Simulation summary

a learned potential, harmonic, on a structure that the potential relaxed and DFT didn't predicts that LiCsBr₂ [P4/nmm, No. 129] has a wavenumber of the lowest-lying q = 0 optical phonon computed with an ML potential (negative for an unstable mode) of 29 cm-1, a ML-potential frequency of the top Gamma-point phonon excluding the LO shift of 363 cm-1, a lowest phonon frequency at cell-doubling wavevectors from a machine-learning potential (negative if imaginary) of 14 cm-1, a frequency of the most unstable phonon mode with a machine-learned interatomic potential (negative, or 0 if all modes are stable) of 0 cm-1, a highest phonon wavenumber calculated with a machine-learning force field of 379 cm-1 and an average phonon frequency from a machine-learning interatomic potential of 120 cm-1.